Simulation summary

We ran DFT (PBEsol) on Mg3ZnIn2 (P4/mmm) and found that its density of states within about 0.4 eV of the Fermi energy is 0.388 states/eV per atom.
When Ba2MgAu4Si3 (P-4m2, tetragonal) is calculated with DFT (PBEsol), the density of states within about 0.4 eV of the Fermi energy is 0.422 states/eV per atom.
When a neutral Nb vacancy (VNb) in NbCo4Al5 (P4/mmm, tetragonal) (supercell size: 40 atoms) is calculated with mBEEF, the density of states within about 0.4 eV of the Fermi energy is 0.433 states/eV per atom.
When Ir2CuZn5 (I4/mmm, tetragonal) is calculated with hybrid DFT (HSE06) (remark: doubtful), the density of states within about 0.4 eV of the Fermi energy is 0.270 states/eV per atom.
When WN (I41md, tetragonal) is calculated with r²SCAN+SOC, the density of states within about 0.4 eV of the Fermi energy is 0.395 states/eV per atom.
When neutral C in an interstitial position (C(i)) in Ca3Cu4 (R-3, rhombohedral) (supercell size: 28 atoms) is calculated with HSE03, the density of states within about 0.4 eV of the Fermi energy is 0.392 states/eV per atom.
We ran DFT (r2SCAN) on a neutral Mn-on-Al antisite (MnAl) (next to 8 Cu and 4 Zn) in MnCu4ZnAl2 (P4/mmm, tetragonal) (supercell size: 32 atoms) and found that its density of states within about 0.4 eV of the Fermi energy is 0.365 states/eV per atom, its spin polarization near the Fermi level is -26.10 %, its cell spin magnetic moment is 18.44 μ_B and its maximum local spin moment is 3.888 μ_B.
When WMoAl2 (P4mm, tetragonal) is calculated with r²SCAN+SOC, the density of states within about 0.4 eV of the Fermi energy is 0.476 states/eV per atom.
We ran DFT (r2SCAN) on ZrWO4 (I41/amd, tetragonal) and found that its density of states within about 0.4 eV of the Fermi energy is 0.658 states/eV per atom.
We ran DFT (LDA) on neutral B in an interstitial position (B(i)) in V8Zn (I4/mmm, tetragonal) (supercell size: 27 atoms) and found that its density of states within about 0.4 eV of the Fermi energy is 1.188 states/eV per atom.
When Sc2RhGa3 (P63/mmc, hexagonal) is calculated with DFT (PBEsol), the density of states within about 0.4 eV of the Fermi energy is 0.657 states/eV per atom, the G_Hill is 79.98 GPa, the Young's modulus (Voigt–Reuss–Hill average) is 197.1 GPa, the c11 is 203.0 GPa, the c12 is 69.62 GPa and the c13 is 78.01 GPa.
When Ti8Nb8Mo15Pb (Immm, orthorhombic) is calculated with hybrid DFT (HSE06), the density of states within about 0.4 eV of the Fermi energy is 0.869 states/eV per atom.
We ran hybrid DFT (HSE06) on a neutral Pt vacancy (VPt) (4-fold site) in Sr2Pt3AuGe4 (P-4m2, tetragonal) (supercell size: 30 atoms) and found that its density of states within about 0.4 eV of the Fermi energy is 0.349 states/eV per atom.
We ran HISS on Sn substituting for Ir in NbIr (P4/mmm) (1 in 16) and found that its density of states within about 0.4 eV of the Fermi energy is 0.537 states/eV per atom.
We ran DFT (PBEsol) on substitutional Sb on the Se site (SbSe) in B1 CdSe (1 out of 27) and found that its density of states within about 0.4 eV of the Fermi energy is 0.226 states/eV per atom.
When Yb2GdIn3 (P-3m1, trigonal) is calculated with HSE03, the density of states within about 0.4 eV of the Fermi energy is 0.454 states/eV per atom, the spin polarization near the Fermi level is 2.73 % and the maximum local spin moment is 7.182 μ_B.
When Mg4IrPdGe2 (P-6m2, hexagonal) is calculated with DFT (LDA), the density of states within about 0.4 eV of the Fermi energy is 0.193 states/eV per atom.
We ran hybrid DFT (HSE06) on substitutional Al on the Pt site (AlPt) (next to 1 Au, 10 Pt and 1 Sn) in Pt4AuSn (P21/m, monoclinic) (1 out of 16) and found that its density of states within about 0.4 eV of the Fermi energy is 0.314 states/eV per atom.
When substitutional W on the Mo site (WMo) in Mo2ReSnS8 (Imm2, orthorhombic) (1 out of 4) is calculated with r²SCAN+rVV10, the density of states within about 0.4 eV of the Fermi energy is 0.095 states/eV per atom.
When Pd9Te17N (R3m, rhombohedral) is calculated with N12, the density of states within about 0.4 eV of the Fermi energy is 0.516 states/eV per atom.
We ran rMS-RPBEl on a neutral B vacancy (7-fold site) in VB3 (C2/m) (24-atom cell) and found that its density of states within about 0.4 eV of the Fermi energy is 0.277 states/eV per atom.
When substitutional Ga on the As site (GaAs) in Sc10Sb3As3 (P-62m, hexagonal) (1 out of 6) is calculated with DFT (r2SCAN), the density of states within about 0.4 eV of the Fermi energy is 0.749 states/eV per atom.
We ran DFT (PBEsol) on substitutional Hf on the Ti site (Hf(Ti)) in TiV5 (C2/m, monoclinic) (1 out of 4) and found that its density of states within about 0.4 eV of the Fermi energy is 1.578 states/eV per atom.
We ran rVV10 on substitutional Nb on the Mn site (NbMn) in MnTe2 (Cmcm, orthorhombic) (1 out of 8) and found that its density of states within about 0.4 eV of the Fermi energy is 0.420 states/eV per atom, its spin polarization near the Fermi level is -10.50 %, its cell spin magnetic moment is 2.286 μ_B and its maximum local spin moment is 3.125 μ_B.
When a neutral Zn vacancy (VZn) (site 1 of 3) in ZrPt6Zn5 (C2/m, monoclinic) (supercell size: 36 atoms) is calculated with BEEF-vdW (remark: doubtful), the density of states within about 0.4 eV of the Fermi energy is 0.263 states/eV per atom.
When substitutional Sb on the Se site (SbSe) in 2H-TaSe2 (Sb doping level: 2.78%) is calculated with r²SCAN+D3(BJ) (remark: doubtful: the cells may differ in a second way, such as a distortion that only some of them made, so their differences needn't come from the stated change), the density of states within about 0.4 eV of the Fermi energy is 0.558 states/eV per atom.
We ran MS1 on MgSc2Ru4Al (P4/mmm, tetragonal) and found that its density of states within about 0.4 eV of the Fermi energy is 0.952 states/eV per atom.
We ran DFT (r2SCAN) on substitutional Ru on the Fe site (RuFe) in CoFe (P-6m2, hexagonal) (1 out of 18) and found that its density of states within about 0.4 eV of the Fermi energy is 0.988 states/eV per atom, its spin polarization near the Fermi level is -70.37 % and its maximum local spin moment is 2.828 μ_B.
When a neutral Ni vacancy (VNi) (4-fold site) in CoNi5S8 (I-4m2, tetragonal) (supercell size: 28 atoms) is calculated with DFT (PBEsol), the density of states within about 0.4 eV of the Fermi energy is 0.542 states/eV per atom.
When a neutral Se vacancy (VSe) in TaMoS3Se (R3m, rhombohedral) (supercell size: 24 atoms) is calculated with rVV10 (remark: doubtful: the cells may differ in a second way, such as a distortion that only some of them made, so their differences needn't come from the stated change), the density of states within about 0.4 eV of the Fermi energy is 0.502 states/eV per atom.
When a neutral Y-on-Sb antisite (YSb) in YPd4Sb2 (P42/mnm, tetragonal) (supercell size: 28 atoms) is calculated with r²SCAN-L, the density of states within about 0.4 eV of the Fermi energy is 0.471 states/eV per atom.
When Cl substituting for Se (site 1 of 2) in Y4ZnSe3 (I4/mmm) (1 in 12) is calculated with DFT (PBEsol), the density of states within about 0.4 eV of the Fermi energy is 0.456 states/eV per atom.